Calculated properties

formula; symmetry; case; observed; functional; remark; work function [eV]
MgAg3ZnGa; P21/m; (100) surface, 7.4 Å film; -; hybrid DFT (HSE06); -; 4.24
Nb4CrN5; I4/m; (110) surface, 9.7 Å film; -; hybrid DFT (HSE06); -; 3.28
Pd₂SrSb(100) surface; Pnma; 7.8 Å slab; -; hybrid DFT (HSE06); -; 4.17
YScSb2; Pmmn; (100) surface, 8.4 Å film; -; DFT (r2SCAN); -; 4.08
L12 InPt₃(111) surface; Pm-3m; 4.6 Å slab; -; PBEsol+SOC; -; 5.02
Ni₃Pt₂Fe₂(100) surface; C2/m; 8.1 Å slab; -; BEEF-vdW; -; 4.75
RhIr₂Fe(100) surface; I4/mmm; 7.6 Å slab; -; DFT (PBEsol); -; 5.18
PbYb(110) surface; P4/mmm; 10.0 Å slab; -; DFT (PBEsol); -; 3.21
VMoS₃Se; Cm; atomically thin sheet, 1-layer; -; r2SCAN+D3(BJ); doubtful; 6.05
Al₄CuCo₃(110) surface; P4/mmm; 4.0 Å slab; -; r2SCAN+rVV10; -; 4.83
LaPd2GaGe; P4/nmm; (100) surface, 8.6 Å film; -; rev-vdW-DF2; -; 3.95
La₂MgN₂(110) surface; I4/mmm; 10.6 Å slab; -; r2SCAN+SOC; -; 2.27
WN₂(11-20) surface; P6₄22; 6.8 Å slab; -; hybrid DFT (HSE06); -; 5.42
TaTiCN(11-20) surface; R3m; 4.6 Å slab; -; DFT (PBEsol); -; 3.95
AuVNb₂(110) surface; P4/mmm; 6.8 Å slab; -; DFT (r2SCAN); -; 4.39
IrPdGe2; Pmn21; (010) surface, 11.1 Å film; -; optB88-vdW; -; 4.56
AgAu(11-20) surface; P-6m2; 5.7 Å slab; -; WC; -; 4.63
ScYSe₂(11-20) surface; P-3m1; 9.5 Å slab; -; DFT-LDA; -; 3.19
Zr2AlSi2; Immm; (100) surface, 3.9 Å film; -; r2SCAN+SOC; -; 4.45
Sn₂PdMg₂(001) surface; I4₁/amd; 14.7 Å slab; -; N12; -; 3.69
AlZnCuPd(110) surface; P4mm; 8.6 Å slab; -; DFT (r2SCAN); -; 4.80
Ga₂AuPt; -; (110) surface slab, approximately 9 Å thick, indexed in the ordered unit cell, with Zn on the outermost Ga sites; -; hybrid DFT (HSE06); -; 4.18
Al₂Pd₈Sb(110) surface; C2/m; 11.6 Å slab; -; SG4; -; 4.41
Ti; R-3m; (11-20) surface, 7.2 Å film; Ti (P63/mmc): work function 4.3 eV (approximate value); DFT-LDA; -; 3.28